DFT results

[r²SCAN+rVV10] HfSe₆Sn₂ (space group #12), fixed TiSn₂Se₆ cell: min. optical phonon freq. at Γ (imag. as negative) = 28.65 cm^-1
[MACE-MPA-0 (machine-learned potential)] B₃N₂P (space group #156): min. optical phonon freq. at Γ (imag. as negative) = 249.7 cm^-1
[r²SCAN] Hg₂P₄PbSn (space group #82): min. optical phonon freq. at Γ (imag. as negative) = 33.51 cm^-1
[GGA-PBEsol] Sc₂Se (space group #129), fixed Sc₂S cell: min. optical phonon freq. at Γ (imag. as negative) = 92.09 cm^-1
[r²SCAN] BaBiSe₃ (space group #74): min. optical phonon freq. at Γ (imag. as negative) = -62.95 cm^-1
[PET-MAD-S 1.6 (machine-learned potential)] CdZn₂Zr (space group #123) (remark: doubtful: it relaxed to a cell whose proportions differ from the given one's by over 8%): min. optical phonon freq. at Γ (imag. as negative) = 92.88 cm^-1
[r²SCAN] CdMg₃S₄ (space group #65): min. optical phonon freq. at Γ (imag. as negative) = 91.12 cm^-1, average κ_L at 300 K = 4.648 W/(m K), average lattice thermal conductivity of the isotopically pure crystal at 300 K = 4.707 W/(m K)
[DFT-LDA] B8 aluminum monophosphide, at 8 GPa: min. optical phonon freq. at Γ (imag. as negative) = 225.8 cm^-1